Calculated properties

The Mg_Si defect in 4H-silicon carbide (4H polytype, charge +1, spin 3/2, on the quasi-cubic site of Si, about C3v symmetry, nucleus: C with 3 Si at 1.86 Å and 1 Mg at 2.16 Å, with the most spin, mean of 4 alike) was studied in r2SCAN on HSE06 geometries (remark: in a test radical the isotropic part was over 25% off the all-electron value), where its ¹³C isotropic hyperfine parameter a_iso equals 20.8 MHz and its dipolar ¹³C hyperfine coupling constant T (A∥ = a_iso + 2T) equals 13.3 MHz.